Simulation summary

substitutional N on an O site near the amorphous HfO2/amorphous In3GaZn2O8 interface, 6.4 Å into the amorphous In3GaZn2O8 from interface 1, at a site bonded to 1 Ga + 2 In + 1 Zn
functional: HISS
remark: one site in one model; includes a wider rearrangement of the stack; not converged with the cell's size; its depth differs with its charge; the same calculation in HSE06 missed its lab check
(+5/+4) charge transition level above the a-In3GaZn2O8 VBM: 1.30 eV
(+4/+2) charge transition level above the a-In3GaZn2O8 VBM: 1.74 eV